DFT results

Within r²SCAN, N at the Σ3(112)[1$\bar{1}$0] symmetric tilt GB in fcc Cu (solute coverage 1.6 atoms/nm²) (remark: this method missed its lab check) is found to have a segregation energy from its most stable site in bulk Cu (negative if bound) (most stable site) of -0.39 eV.